regular silicon–oxygen bond near the interface of monoclinic HfO2(001) on amorphous SiO2, 0.6 Å into the amorphous SiO2 from interface 1, total charge 0, reaction: Si-O + a free H atom → Si• + H-O / r²SCAN (remark: one path at one site in one model; the bonds that change differ from those named; not checked against measurements) / ΔEIS vs. the neutral site and an isolated H atom: -0.07 eV / TS energy vs. the neutral site alone plus a free H atom: 0.40 eV / relative energy of the final state, neutral site plus free H atom as reference: -0.05 eV
α-cristobalite SiO2(101) with a single-silanol density of 4.9 nm⁻², reaction O-AlMe2* + MeNH2 → O-AlMe(NHMe)* + CH4 (co-reactant's ligand exchange; following O-H* + AlMe3 → O-AlMe2* + CH4; the grafted Al is bonded to one O and one OH of the surface), 1.63 nm² cell / HSE06-D3(BJ)//r²SCAN+rVV10 with a ωB97M-V cluster correction (remark: not checked against measurements; includes a rearrangement of the surface) / energy change on reactant adsorption (adsorbed minus separated): -1.14 eV
bare, unpassivated (-111) surface of the monoclinic polymorph of HfO2, surface O atom (bonded to H and 2 Hf; 0.1 Å above the adsorbate-free surface's top heavy atom) beside reacted EtCOOH (split into C3H5O2 (on Hf) and H (on O)), coverage 0.76 per nm² / r²SCAN ΔSCF on r²SCAN+rVV10 geometries (remark: its lab check passed, but had no case like this; other products may be lower) / EB(O 1s) (adsorbate-free surface E_vac = 0, calibrated to one experimental line): 537.24 eV / O 1s binding energy shift relative to the substrate peak: 1.75 eV / ΔBE_initial(O 1s) vs. substrate peak: 0.53 eV / final-state (screening) contribution to the O 1s binding energy shift from the substrate line: 1.22 eV
clean GaAs(110), reaction NH3(g) → NH2* + H* (dissociative adsorption; NH2 goes to the Ga atom and H to the As atom) at two bonded surface atoms (bare Ga and bare As), 1.35 nm² cell / r²SCAN+rVV10 / product-state bond length of the newly formed N–Ga bond: 1.85 Å / product-state bond length of the newly formed H–As bond: 1.51 Å
reaction SiH3N(CH3)2* → N(CH3)2* + SiH3* on Ni-terminated δ-Ni2Si(100) (axes b < a < c) precovered with 5.7 Cl per nm², 1.05 nm² cell / harmonic transition-state theory on r²SCAN+rVV10//rev-vdW-DF2 (remark: the same calculation in rev-vdW-DF2 missed its lab check on clean surfaces' barriers; the layer rearranges into a higher form than its reference, and a lower one may exist; it may split as it lands; may be too fast, as any rise to the separated fragments isn't counted) / log10 of the forward rate constant in s⁻¹ at 200 °C: 3.0 / log10 of the forward rate constant in s⁻¹ at 300 °C: 4.4 / log10 of the forward rate constant in s⁻¹ at 400 °C: 5.4
Al3Ir in P6_3/mmc, hexagonal, freestanding NW (wire axis ∥ [0001], D = 0.45 nm), 8 atoms per repeat, as Al6Ir2, 300 K, current along the wire / PBEsol + non-self-consistent spin-orbit coupling on rescaled r²SCAN geometries (remark: not checked against measurements; partly reconstructed from the ideal cut; run without spin, though it may be magnetic) / ballistic-limit conductance (chemical potential shift Δμ = -0.2 eV): 1.98 G₀ / ballistic-limit conductance (chemical potential shift Δμ = -0.1 eV): 2.02 G₀ / ballistic-limit conductance (chemical potential shift Δμ = +0.1 eV): 1.36 G₀ / ballistic-limit conductance (chemical potential shift Δμ = +0.2 eV): 2.31 G₀
Al(N(CH3)2)2(dmap) adsorbed on Al-terminated Ni2Al3(10-11), dmap: 1-dimethylamino-2-propoxide / RPBE//rev-vdW-DF2 (remark: the same calculation in rev-vdW-DF2 missed its lab check) / adsorption energy, with more negative values meaning stronger binding: -1.09 eV / formation energy (reference states: Al(s), CH4(g), H2O(g), NH3(g), H2(g)): 7.83 eV
solid Fe(C20H28) (C20H28 has SMILES CC(C)(C)C([c-]1cccc1)C([c-]1cccc1)C(C)(C)C), molecular crystal, space group C2, 3 formula units per primitive cell, an ordered model of a disordered crystal / r²SCAN-D4//rev-vdW-DF2 (remark: the same calculation in rev-vdW-DF2 missed its lab check on differences between like compounds) / energy of sublimation in the static-lattice approximation: 99.4 kJ mol⁻¹ / approximate solid-to-gas enthalpy change at 298 K (static energy change − 2RT): 94.4 kJ mol⁻¹ / dispersion component (D4) of the static energy of sublimation: 70.3 kJ mol⁻¹
α-AlF3(11-20), ligand transfer F* + B(CH3)3 → CH3* + BF(CH3)2, which hands CH3 to a top Al atom (originally bonded to 5 F), 1.39 nm² cell / RPBE//r²SCAN+rVV10 (remark: r2SCAN+rVV10 missed its lab check on barriers; a more strongly bound state lies off this path) / maximum energy climb along the path through desorption, from any state to a later one: 0.74 eV
Si–O bond cleavage in Si(OH)3-OGe(OH)3 (a cluster model of SiGe oxide) by aqueous H2F3⁻, 3 further explicit waters, etchant at 1 mol/L, associative path / r²SCAN-D4/SMD//B3LYP-D4 (remark: this method missed its lab check) / ΔGRC relative to isolated reactants (T = 25 °C): -16.0 kJ mol⁻¹ / G_rel of the 1st TS (forming Si–F bond, 25 °C, zero at separated reactants): 25.5 kJ mol⁻¹ / Gibbs energy change from the separated reactants to the first intermediate (adduct) at 25 °C: 8.5 kJ mol⁻¹ / ΔG(separated reactants → adduct Int2) at 25 °C: 6.2 kJ mol⁻¹ / ΔGPC relative to isolated reactants (T = 25 °C): -22.3 kJ mol⁻¹
the reaction CH3OH* → CH2OH* + H* on Mo(110) precovered with 1.7 C6H6 per nm², 1.75 nm² cell / r²SCAN+rVV10//rev-vdW-DF2 (remark: the same calculation in rev-vdW-DF2 missed its lab check on clean surfaces' barriers; the clean surface's cell may differ in width) / ΔETS relative to the clean surface (gas-phase reference for both): 0.07 eV
the aqueous cleavage of the Si-H bond of Si-H at a corner of a ten-atom cage cut from silicon and capped with H, as on a (111) face (a cluster model of silicon) by acid hydrolysis with H3O⁺, 3 further explicit waters, etchant at 1 mol/L, direct path with no adduct / ωB97M-V/C-PCM//B3LYP-D4 (remark: this method missed its lab check; probably too high, as the hydronium must stay beside the bond) / effective activation Gibbs energy at 25 °C (maximum rise above the lowest preceding minimum, reactants included): 197.2 kJ mol⁻¹ / common logarithm of the transition-state theory (TST) rate per bond per second in 1 molar etchant at 25 °C: -21.7
aqueous hydrolytic cleavage of the Si-O bond of Si(OSiH3)2F-OSiH3 (SiO2 cluster model) with acetic acid assistance, 3 further explicit waters, etchant at 1 mol/L, associative path / r²SCAN-D4/SMD//B3LYP-D4 (remark: this method missed its lab check) / effective activation Gibbs energy at 25 °C (maximum rise above the lowest preceding minimum, reactants included): 54.1 kJ mol⁻¹ / common logarithm of the transition-state theory (TST) rate per bond per second in 1 molar etchant at 25 °C: 3.3
Nb_3 cluster on the bare buckled-dimer Ge(100) surface in its p(2×2) cell, lowest form found, unreacted with the surface / PBEsol (remark: the same calculation in r2SCAN+rVV10 missed its lab check; may include a change of the surface itself; an atom lies within the surface; the program warned about an electronic state; the flat form isn't level) / energy released per atom when isolated adatoms aggregate into the cluster (positive if exothermic): 0.18 eV / E/atom above the bulk metal: 1.01 eV / average energy per atom needed to remove all atoms of the cluster from the surface to vacuum as free atoms: 6.69 eV
a shorted capacitor of polar (Pca21) Hf0.5Zr0.5O2 (111) between Ru(0001) electrodes, 6 cation planes thick, ordered alloy, hcp Ru strained to fit the film, abrupt single-domain model, polarization counted from cubic fluorite, with Sn in place of all the outermost cations at its top interface, polarized toward the top interface, planes counted from the interface that the polarization points away from / r²SCAN+rVV10 (remark: not checked against measurements) / out-of-plane component of the cation–anion relative polar displacement for cation layer 1: 0.16 Å / out-of-plane component of the cation–anion relative polar displacement for cation layer 2: 0.19 Å / out-of-plane component of the cation–anion relative polar displacement for cation layer 3: 0.18 Å / out-of-plane component of the cation–anion relative polar displacement for cation layer 4: 0.18 Å / out-of-plane component of the cation–anion relative polar displacement for cation layer 5: 0.19 Å / out-of-plane component of the cation–anion relative polar displacement for cation layer 6: 0.08 Å
the gas-phase abstraction Ru(Me-amd)2(CO)2 + OH → Ru(CH3NC(CH3)NCH2)(Me-amd)(CO)2 + H2O, Me-amd: N,N'-dimethylacetamidinate / collision theory for hard spheres 5 Å across (remark: not checked against measurements; no saddle was found, and the real rate may be far lower) / common logarithm of an upper bound on the second-order rate coefficient in cm³ molecule⁻¹ s⁻¹ at 100 °C in the infinite-pressure limit: -9.3 / common logarithm of an upper bound on the second-order rate coefficient in cm³ molecule⁻¹ s⁻¹ at 200 °C in the infinite-pressure limit: -9.2 / common logarithm of an upper bound on the second-order rate coefficient in cm³ molecule⁻¹ s⁻¹ at 300 °C in the infinite-pressure limit: -9.2 / common logarithm of an upper bound on the second-order rate coefficient in cm³ molecule⁻¹ s⁻¹ at 400 °C in the infinite-pressure limit: -9.1
product complex of the gas-phase ligand exchange Al(CH3CH(CH3)O)(CH3)2 + SiCl(CH3)3 → Al(CH3)2Cl + Si(CH3)3(OCH(CH3)2), singlet / PBE0-D3(BJ)//ωB97X-D3(BJ) (remark: not checked against measurements) / enthalpy change from the free reactants at 298 K: -112.6 kJ mol⁻¹
one adsorbed Nb atom on an Zr(0001) substrate / transition-state theory on PBEsol (remark: the same calculation in r2SCAN+rVV10 missed its lab check on barriers; probably depends on the cell's size; the prefactor is assumed, and may be tenfold off) / adatom-surface atom exchange rate per path at 25 °C: 1.8e+06 s⁻¹ / adatom-surface atom exchange rate per path at 100 °C: 2.7e+07 s⁻¹ / adatom-surface atom exchange rate per path at 250 °C: 5.7e+08 s⁻¹ / adatom-surface atom exchange rate per path at 400 °C: 3.1e+09 s⁻¹
amorphous Ga-Zn oxide (Ga:Zn = 5:1), O atom (bonded to 3 Ga; 2.66 Å from the defect) (the higher in coupling of 2 such) at an O vacancy holding two H (charge 0; as two H on metals; the missing O was bonded to 3 Ga; nearest metals Ga at 1.7 Å, Ga at 1.9 Å, Ga at 2.3 Å, Ga at 3.3 Å and Ga at 3.4 Å) / LAK on r²SCAN geometries (remark: such values missed their lab check; a learned potential made the glass) / nuclear quadrupole coupling constant C_Q of ¹⁷O: 5.79 MHz
gas-phase reaction between MoBr4 and SiCl3 yielding MoBr3 and SiBrCl3 by abstraction / transition-state theory with Eckart tunneling on ωB97M-V//ωB97X-D3(BJ) (remark: not checked against measurements; overstated, as the saddle lies below the reactants) / log10 rate constant (cm3 molecule-1 s-1, 100 °C, high-P limit): -11.3 / log10 rate constant (cm3 molecule-1 s-1, 200 °C, high-P limit): -12.2 / log10 rate constant (cm3 molecule-1 s-1, 300 °C, high-P limit): -12.8 / log10 rate constant (cm3 molecule-1 s-1, 400 °C, high-P limit): -13.2
amorphous oxide with a metal composition of In:Ga:Zn = 3:1:1, O atom (bonded to 3 In; 2.18 Å from the defect) at interstitial H (charge +1; as a hydroxyl; nearest metals Ga at 2.4 Å, In at 2.6 Å, Ga at 2.6 Å, In at 2.9 Å and In at 2.9 Å) / LAK on r²SCAN geometries (remark: such values missed their lab check; a learned potential made the glass) / nuclear quadrupole coupling constant C_Q of ¹⁷O: 3.26 MHz
SiH3(NMe2) adsorbed on hydroxylated tetragonal SrTiO3(001), SrO-ended, with 3.3 OH that bridge two Sr and 3.3 lattice OH per nm², coverage 0.83 per nm², intact / r²SCAN+rVV10 (remark: the real surface's reconstruction is left out; the surface is metastable, as it has a lower form; a bond of the surface opens) / adsorbate net charge from Bader analysis: 0.03 e / vacuum level shift upon adsorption: 0.87 eV
NiSi2(111) slab with one Ir atom substituted at the Ni site 3.8 Å below its Si-terminated surface / rev-vdW-DF2 / z(Ir) − z(top atoms of clean surface): -3.78 Å / Ir displacement from the ideal lattice site: 0.03 Å / nearest Ir–Si separation: 2.43 Å / Bader charge on Ir: -2.10 e / largest atomic displacement in the host lattice: 0.14 Å
Si0.5Ge0.5(100)-(2×1) with the dangling bond of every dimer atom saturated by one Cl, surface Cl atom (bonded to Ge, and to Ga of the adsorbate; 0.2 Å above the adsorbate-free surface's top heavy atom) beside reacted GaMe3 (split into C2H6ClGa (with Cl from the slab, on Cl) and CH3 (on Ge)), coverage 0.82 per nm² / r²SCAN+rVV10 (remark: one random arrangement of the alloy; other products may be lower) / chlorine–germanium bond length: 2.26 Å / bond length between surface Cl and adsorbate Ga: 2.54 Å
Sn–O bond rupture upon HF2⁻ attack on the Sn-silicate model compound Sn(OH)3-OSi(OH)3 in aqueous media, 3 further explicit waters, etchant at 1 mol/L, a path on which the metal first binds the new group / ωB97M-V/SMD//B3LYP-D4 (remark: this method missed its lab check; the metal has fewer neighbors than in many solids, so may react far more easily than its film; the metal may hold too few waters; ωB97M-V's barriers on metals are below measured ones; forms with a further bridge, which can be much lower, were left out) / gas-phase electronic term ΔE‡_gas of the Gibbs energy of activation at 25 °C: 28.2 kJ mol⁻¹ / implicit solvation contribution to the free energy barrier at 25 °C: 26.6 kJ mol⁻¹ / ΔZPE term of the free-energy barrier ΔG‡ at 25 °C: -5.5 kJ mol⁻¹ / thermal enthalpy term ΔH‡_therm of the Gibbs energy of activation at 25 °C: 1.7 kJ mol⁻¹ / entropic contribution (−TΔS‡) to the Gibbs free energy of activation at 25 °C: -5.0 kJ mol⁻¹
substitutional S on the Cu sublattice at the (211) twin boundary in θ-CuAl2, substituting for Cu 0.7 Å from the boundary plane, one solute atom per 0.74 nm² / r²SCAN (remark: not checked against measurements) / segregation energy from its most stable form, off the lattice sites beside an empty Cu site, in bulk CuAl2 (negative if bound): -0.21 eV
Si(OH)3-H + H2O2 + F⁻ reaction in water oxidizing the Si-H bond, 3 further explicit waters, etchant at 1 mol/L, its parts already together, multistep oxidation / LC-ωPBE-D3(BJ)/SMD//B3LYP-D4 (remark: this method missed its lab check; the change with temperature is unreliable) / log10(k_Eyring/s⁻¹) per bond at 80 °C with 1 mol/L pre-associated etchant: -6.8
HF2⁻-induced cleavage of the Si-C bond of Si(OH)3-C6H5 in water (cluster model of an as-deposited or plasma-treated low-k film), 3 further explicit waters, etchant at 1 mol/L, associative path / ωB97M-V/SMD//B3LYP-D4 (remark: this method missed its lab check) / ΔGRC relative to isolated reactants (T = 25 °C): 5.8 kJ mol⁻¹ / G_rel of the 1st TS (forming Si–F bond, 25 °C, zero at separated reactants): 53.6 kJ mol⁻¹ / Gibbs free energy of the intermediate (adduct) relative to the separated reactants at 25 °C: 33.2 kJ mol⁻¹ / ΔG‡(TS2) with respect to the separated reactants for Si–C scission with H transfer at 25 °C: 116.2 kJ mol⁻¹ / ΔGPC relative to isolated reactants (T = 25 °C): -96.7 kJ mol⁻¹
zinc selenide, Zn vacancy (V_Zn), net spin 1 μB at charge -1 and 0 μB at charge -2 / r²SCAN + one-dimensional multiphonon theory with HSE06 coupling (remark: from an extrapolated curve; other routes probably dominate; such values missed their lab check badly, and real capture can be far faster) / direct MPE hole capture cross section at room temperature (initial charge -2): 5.3e-17 cm²
Mo(CO)6 over fluorinated c-In2O3(111) (bixbyite, 3.4 F_br per nm²), coverage 0.56 per nm², intact / r²SCAN+rVV10 / surface deformation energy: 0.03 eV / E_def(adsorbate): 0.05 eV / ΔE_int of the deformed adsorbate and slab: -0.79 eV / non-local dispersion part of the adsorption energy: -0.45 eV
the reaction Al(iPr-amd)(CH3)* → Al(iPr-amd)* + CH3* on Al/Cu-terminated η2-CuAl(001) (axes b < c < a), iPr-amd: N,N'-diisopropylacetamidinate / r²SCAN+rVV10//rev-vdW-DF2 (remark: this method puts whole depositions too far uphill) / ΔrE for separately adsorbed species: 0.79 eV
the aqueous cleavage of the Si-H bond of SiH(NH2)2-H (a cluster model of hydrogen-rich nitride or polysilazane) by water, 3 further explicit waters, in pure water, associative path / PBE0-D3(BJ)/SMD//B3LYP-D4 (remark: this method missed its lab check) / Gibbs energy of the fourth transition state relative to the separated reactants (Si-O forms and 2 H transfers, 25 °C): 36.4 kJ/mol / Gibbs free energy change from the separated reactants to the fourth intermediate (an adduct) at 25 °C: -30.5 kJ mol⁻¹ / ΔG of TS5 (Si–H cleavage) vs. separated reactants at 25 °C: 27.0 kJ mol⁻¹ / Gibbs energy of the fifth intermediate relative to the separated reactants (with the bond broken and a new group on the center, 25 °C): -5.4 kJ/mol / relative free energy of the H-transfer TS6 with respect to the isolated reactants at 25 °C: -2.7 kJ mol⁻¹ / ΔGPC relative to isolated reactants (T = 25 °C): -94.1 kJ mol⁻¹